Calculated properties

cubic aluminum antimonide (AlSb) (F-43m), (111)-oriented surface, 21.4 Å slab, with a stepped cut in a cell of 8.73 × 8.73 Å at 60°, on one of the slab's two faces, for the Sb atom 1.20 Å below the outermost atom by DFT-r2SCAN (remark: the clean faces are a reconstruction, which may need heat to form; may depend on the slab's thickness) => QTAIM atomic charge -1.62 e, d_min(Sb-Al) 2.679 Å
cubic barium fluoride (BaF2) (Fm-3m), (100)-oriented surface, fluorite-type structure, 15.5 Å slab, with a stepped cut in a cell of 4.38 × 8.76 Å, for the Ba atom 1.20 Å below the outermost atom by DFT-r2SCAN => QTAIM atomic charge 1.72 e, d_min(Ba-F) 2.496 Å
hexagonal tungsten carbide (WC) (P-6m2), (01-12)-oriented surface, WC-type structure, 16.1 Å slab, with a stepped cut in a cell of 5.79 × 5.82 Å, on one of the slab's two faces, for the C atom 0.56 Å below the outermost atom by DFT-r2SCAN (remark: r2SCAN probably overstates the clean faces' magnetism) => QTAIM atomic charge -1.40 e, d_min(C-W) 2.06 Å
tetragonal silica (SiO2) (P4_12_12), (001)-oriented surface, α-cristobalite structure, 20.7 Å slab, cut between atomic planes 0.79 Å apart, with O outermost on both sides, reconstructed in a cell of 4.97 × 9.94 Å, for the Si atom 1.23 Å below the outermost atom by DFT-r2SCAN (remark: may depend on the slab's thickness; the slab may have begun to change phase, so it may depend on the thickness) => QTAIM atomic charge 3.23 e, d_min(Si-O) 1.594 Å